At the PBE level, the point defect Cd_Au in rhombohedral Al7Au3Lu [#167] (on 1 of 12 sublattice sites) shows an energy of substitution of 1.97 eV.

According to SevenNet-0 (machine-learned potential), a (11-20)-oriented surface of rhombohedral BiAlO3 [#148] (film 7.6 angstroms in thickness) has a specific surface energy of 0.61 J/m^2.

According to PET-OMat-S (machine-learned potential), the point defect Ge_Si (next to 4 Pd, 4 Si and 3 Ti) in orthorhombic PdTiSi2 [#31] (on 1 of 16 sublattice sites) has an energy of substitution of 0.41 eV.

At the r2SCAN level, a (110)-cut slab of Al2CuCo (ca. 10 Å thick, outermost aluminum exchanged for nickel) shows a net magnetization of 0.41 Bohr magnetons per atom.

According to r2SCAN, a two-dimensional crystal of Janus PtSSe [#156] (1-layer-thick film) (remark: doubtful: it includes the strain energy of another functional's geometry) has a ΔHf of -0.43 eV per atom.

At the PBEsol level, a (001)-oriented surface of B1 PbS (film 18.0 angstroms in thickness) shows an E_vac − E_CBM of 3.53 eV. In experiments on PbS (Fm-3m), the electron affinity is 4.6 eV (300 K).

At the PBE level, Ga substituting for Si in WGeSi [I4mm] (1 in 9) shows a density of states within about 0.4 eV of the Fermi energy of 0.231 states/eV per atom.

According to PBE+D3(BJ), the neutral point defect Ga_Al (site 3 of 3) in monoclinic ordered Al1.5Ga0.5O3 [#8] (30-atom supercell, referenced to the pure elements) (remark: doubtful: it includes the strain energy of another functional's geometry) has an E_f of 2.93 eV.

At the PBE+D3(BJ) level, a two-dimensional crystal of monoclinic CdPbI4 [#10] (1-layer-thick film) shows an energy of cleavage of 0.21 J/m^2.

According to r2SCAN, monoclinic InAlMg2P2O10 [#4] has a ΔHf of -2.66 eV per atom.

At the PBE level, monoclinic TaTiSiGe [#8] shows an a-axis lattice constant of 8.953 Å, a cell length b of 3.547 Å, a c of 4.718 Å, a crystal density of 8.519 g/cm^3, an average nearest-neighbour interatomic distance of 2.594 Å and a β angle of the conventional unit cell of 121.0 °.

At the PBE+D3(BJ) level, a two-dimensional crystal of trigonal ordered GaSe0.5S0.5 [#164] (layer count 2) shows a theoretical direct band gap of 1.857 eV.

According to revPBE, the (0001) surface of CoCu2 [P-3m1] (12.7 Å film) has a density of states within about 0.2 eV of the Fermi energy of 0.851 states/eV per atom, a spin polarization near the Fermi level of -60.52 % and a maximum site-projected spin moment of 1.631 Bohr magnetons.

At the PBEsol level, a neutral Ti vacancy (site 3 of 3) in Ti6InAlC2 [P4/mmm] (30-atom cell, from the pure elements) shows an E_f of 3.34 eV.

At the LDA level, a sheet of HfPtSSe3 [Pm] (2 layers) (remark: doubtful) shows an electron band mass of 0.49 m_e.

According to PBE, the neutral point defect Li_i in trigonal NbWS2Se2 [#156] (supercell of 24 atoms) (remark: doubtful) has a density of states within about 0.4 eV of the Fermi energy of 0.301 states/eV per atom.

According to HSE06, the neutral point defect V_N in tetragonal GeSi2N4 [#122] (supercell of 28 atoms) has a theoretical largest gap near EF of 1.389 eV, a theoretical energy of the lowest unoccupied state relative to the highest occupied state of 0.827 eV, a total magnetic moment per cell of 1 Bohr magnetons and a maximum site-projected spin moment of 0.101 Bohr magnetons.

According to r2SCAN, the neutral point defect N_C in tetragonal Hf3CN2 [#139] (30-atom supercell, referenced to the pure elements) has an E_f of -1.27 eV.

At the r²SCAN+D3(BJ) level, rhombohedral Sb2SeTe2 [#160] (remark: doubtful: it includes the strain energy of another functional's geometry) shows a ΔHf of -0.15 eV per atom.

According to PET-OMat-S (machine-learned potential), monoclinic Ga3In3P5Sb [#6] has a transverse wave speed cT in a polycrystalline solid of 2.700 km s⁻¹ and a Debye temperature from elastic constants of 305.5 K.

According to PBEsol, the point defect Ag_Zn in hexagonal Zn3Li [#194] (x_Ag = 5.56%) (remark: doubtful: the k-mesh, or the interpolation on it, may be too coarse) has a density of states within about 0.4 eV of the Fermi energy of 0.230 states/eV per atom.

According to LDA, a (0001)-oriented surface of C40 NbSi2 [#180] (film 8.8 angstroms in thickness) has a density of states within about 0.2 eV of the Fermi energy of 0.782 states/eV per atom.

At the HSE06@PBE level, a (11-20)-oriented surface of rhombohedral BiNaSe2 [#160] (film 7.4 angstroms in thickness) shows a theoretical direct band gap of 2.159 eV.

According to PBE, the (11-20) surface of ferroelectric LiTaO3 [R3c] (7.8 Å film) has a theoretical Eg of 3.06 eV. In experiments on bulk LiTaO3 (R3c), the band gap is 4.7 eV.